Computed values

Ti(0001) with 3.4 Br/nm² on the terrace, etch step *TiBr2 + *Br → TiBr3(g) (the Ti is an adatom, and takes Br from the terrace), cell area 1.19 nm² by r²SCAN+rVV10 (remark: r2SCAN+rVV10's magnetism here may be an artefact) -> r(Ti-Br) at the TS, bond formed 3.03 angstrom, r‡(Ti-Br), shorter of two cleaved bonds 2.92 angstrom, r‡(Ti-Br), longer of two cleaved bonds 4.31 angstrom, minimum possible magnitude of the TS imaginary frequency 49 cm^-1